PBEsol gives β-AgAlO₂ (-0.5% biaxial strain in the (001) plane) a median optical transition energy of 7.206 eV, an energy difference ΔE with respect to the unstrained lattice of 0.399 meV atom⁻¹ and a ⟨σ∥⟩ (tension positive) of -0.755 GPa.
r2SCAN predicts that cubic double perovskite Sr₂AlTaO₆ (+0.5% biaxial strain in the (110) plane) has a median optical transition energy of 9.682 eV, an energy difference ΔE with respect to the unstrained lattice of 0.612 meV atom⁻¹ and a ⟨σ∥⟩ (tension positive) of 1.960 GPa.
OFR2 gives Te₂O₃F₂ (P-1) (+3.6% uniaxial strain along [100]) a median optical transition energy of 6.721 eV.
r2SCAN gives Zn₅HgSe₃Te₃ (P3m1) (at 1 GPa) a median optical transition energy of 4.950 eV.